{"formula": "Mg3SbBi", "sg": "No. 156", "case": "Bi_i^{×}, biaxially strained by -0.8% in the (0001) plane, supercell of 45 atoms, pure-element chemical potentials", "xc": "r2SCAN", "remark": "doubtful: it includes the strain energy of another functional's geometry", "energy of formation [eV]": 2.65}
{"formula": "HfZr3O8", "sg": "No. 121", "case": "Zr_i^{×}, 24-site supercell, all Δμ = 0 relative to the elemental phases", "xc": "PBE", "remark": "doubtful", "energy of formation [eV]": 3.07}
{"formula": "GeSiS4", "sg": "No. 82", "case": "Si_S^{×}, 30-site supercell, all Δμ = 0 relative to the elemental phases", "xc": "PBE+D3(BJ)", "remark": "doubtful: it includes the strain energy of another functional's geometry", "energy of formation [eV]": 2.95}
{"formula": "Cd2HgS2Se", "sg": "No. 156", "case": "Hg_Se^{×}, +1.6% biaxial epitaxial strain on (0001) (ordered-phase indexing), 24-atom simulation cell, elemental phases as reference", "xc": "r2SCAN", "remark": "doubtful: it includes the strain energy of another functional's geometry", "energy of formation [eV]": 2.28}
{"formula": "Ti2HfCN2", "sg": "No. 44", "case": "V_C^{×}, 30-site supercell, all Δμ = 0 relative to the elemental phases", "xc": "PBEsol", "energy of formation [eV]": 1.29}
{"formula": "monoclinic LiYO2", "case": "V_O^{×} (4-fold site), 32-site supercell, all Δμ = 0 relative to the elemental phases", "xc": "SCAN", "remark": "doubtful: it includes the strain energy of another functional's geometry", "energy of formation [eV]": 7.02}
{"formula": "hcp iridium", "case": "V_Ir^{×}, 36-site supercell, all Δμ = 0 relative to the elemental phases", "observed": "Ir (Fm-3m): vacancy formation energy 1.97 eV", "xc": "PBE", "energy of formation [eV]": 1.18}
{"formula": "YScGaN3", "sg": "No. 156", "case": "N_i^{×}, biaxially strained by -3% in the (0001) plane, supercell of 24 atoms, pure-element chemical potentials", "xc": "PBE", "energy of formation [eV]": 3.62}
{"formula": "GaAs", "sg": "R-3m", "case": "neutral Ga-on-As antisite, 28-atom cell, As-rich", "xc": "r2SCAN", "energy of formation [eV]": 2.14}
{"formula": "WSiC2", "sg": "No. 186", "case": "V_Si^{×}, 32-site supercell, all Δμ = 0 relative to the elemental phases", "xc": "LAK", "remark": "doubtful: it includes the strain energy of another functional's geometry", "energy of formation [eV]": 3.64}
{"formula": "TiNb2TaSi4", "sg": "No. 25", "case": "V_Ti^{×}, 32-site supercell, all Δμ = 0 relative to the elemental phases", "xc": "MACE-MPA-0 (machine-learned potential)", "remark": "doubtful: it relaxed to a cell whose proportions differ from the given one's by over 8%", "energy of formation [eV]": 1.74}
{"formula": "KH3F4", "sg": "No. 167", "case": "V_F^{×} (next to 1 H), 32-site supercell, all Δμ = 0 relative to the elemental phases", "xc": "PBE", "energy of formation [eV]": 5.83}
{"formula": "GeSb2Se2Te2", "case": "Te_Se^{×} (3-fold site) in a sheet, 28-site supercell, all Δμ = 0 relative to the elemental phases", "xc": "PBE", "energy of formation [eV]": 0.11}
{"formula": "LaIr3B2", "sg": "No. 191", "case": "V_B^{×}, 36-site supercell, all Δμ = 0 relative to the elemental phases", "xc": "PBEsol", "energy of formation [eV]": 1.03}
{"formula": "C54-titanium disilicide", "case": "N_i^{×}, in-plane strain: +2.4% biaxial, plane: (001), cell size: 36 atoms, μ_Si at the Si-rich limit", "xc": "SevenNet-l3i5 (machine-learned potential)", "energy of formation [eV]": 0.77}
{"formula": "TiAg", "sg": "No. 129", "case": "V_Ag^{×}, supercell of 32 atoms, under silver-rich conditions", "xc": "PET-OMAD-S (machine-learned potential)", "energy of formation [eV]": 1.20}